Calculated properties

[GGA-PBEsol] InP on In2PAs at +1.5% strain, cation first: size of the barrier's strain = 3.30 %